DFT results

Task: estimate the rVV10 result for Sb substituting for Ge (next to 1 Ge and 3 P) in Ge$_3$AsP$_2$ in C2/m (1-in-18 replacement) (remark: doubtful).
Answer: substitution energy 1.1 eV

Task: estimate the r2SCAN+SOC result for NbMo2Pt in Ama2.
Answer: density of states within about 0.2 eV of the Fermi level 1.086 states/eV per atom

Q: What does hybrid DFT (HSE06) give for platinum indium germanide (Pt$_5$InGe) in P4/mmm?
A: The density of states within about 0.4 eV of the Fermi level is 0.324 states/eV per atom.

Task: estimate the hybrid DFT (HSE06) result for a neutral missing Sc atom (next to 2 Se) in Sc$_6$Te$_2$Se in C2/m (pure-element reservoirs, 27-atom supercell) (remark: doubtful: it includes the strain energy of another functional's geometry).
Answer: formation energy 0.6 eV

Task: estimate the DFT-PBEsol result for a neutral Cu vacancy (site 1 of 5) in ScZrCu10 in Pmmm (24-atom cell, from the pure elements).
Answer: formation energy 1.1 eV

Task: estimate the DFT (LDA) result for a slab model of the (10-10) surface of calcium rhodium indium germanide (Ca$_3$RhIn$_3$Ge$_2$) (roughly 13 angstroms thick, using the ordered phase's crystallographic axes, outermost calcium atoms replaced by yttrium).
Answer: work function 3.3 eV

Task: estimate the r2SCAN+rVV10 result for a neutral La vacancy in La2Ni9Si in Cmmm (36-atom cell).
Answer: density of states within about 0.4 eV of the Fermi level 1.037 states/eV per atom

Q: What does DFT-PBEsol give for the (100) surface of Ba2TaAs3 in Cmcm (12.8 Å film)?
A: The work function is 2.3 eV.

Task: estimate the DFT-PBEsol result for the (001) surface plane of TiNiAl$_2$ intermetallic in Cmcm (15.6 Å thick film).
Answer: density of states within about 0.2 eV of the Fermi level 0.742 states/eV per atom

Q: What does hybrid DFT (HSE06) give for Be$_2$SnSiSbAs$_3$ in P1?
A: The hole mass (harmonic mean over directions) is 0.185 m_e and the energy of mixing from Be2SnSiAs4 and Be2SnSiSb4 in the I-4 structure is 21.63 meV/atom.

Q: What does MS0 give for Cu2SiS3 in Imm2?
A: The electron effective mass is 0.42 m_e.

Task: estimate the MACE-MPA-0 (machine-learned potential) result for Sb substituting for Te (site 1 of 2) in Cd4HgS3Te2 in Cm (1 in 6).
Answer: substitution energy 1.4 eV

Q: What does DFT (r2SCAN) give for Tl$_2$ReCl$_2$Br$_4$ (110) in C2/m (17.2 Å thick film) (remark: not the ground state)?
A: The ionization potential is 6.1 eV.

Task: estimate the HISS result for the (11-20) surface of TiMoC in R3m (6.0 Å film) (remark: doubtful: it includes the strain energy of another functional's geometry).
Answer: surface energy 3.3 J/m2

Task: estimate the HISS result for ScPtZn intermetallic in Cmcm.
Answer: density of states within about 0.4 eV of the Fermi level 0.366 states/eV per atom

Q: What does TM give for zirconium tin selenide (ZrSnSe$_4$) in Pmn2$_1$?
A: The density of states within about 0.4 eV of the Fermi level is 0.271 states/eV per atom.